monoclinic InB5N3P3 (Cm) by PET-OMAD-S (machine-learned potential) (remark: without LO-TO splitting) => top optical phonon 1380 cm⁻¹
monoclinic K4HClBr2 (P2/m) by PET-OMAD-S (machine-learned potential) (remark: without LO-TO splitting) => top optical phonon 468 cm⁻¹